Calculated properties

r²SCAN run on CoNi2CuAl4 [P4mm], neutral Co-on-Ni antisite (site 1 of 2), 32-atom cell finished: average outward movement of the atoms coordinating the defect site = -0.007 Å, largest displacement magnitude among host-lattice atoms = 0.021 Å
LDA run on Pt2Al [I4/mmm], neutral O interstitial, 27-atom cell finished: density of electronic states g(E) within roughly 0.4 eV on either side of the Fermi level = 0.352 states/eV per atom
r²SCAN run on rhombohedral AcKSeTe [R3m, no. 160] finished: V/N = 38.1 Å³/atom
PBEsol run on Pb2Sn2HgS5 [Cm] finished: electron band mass = 0.25 mₑ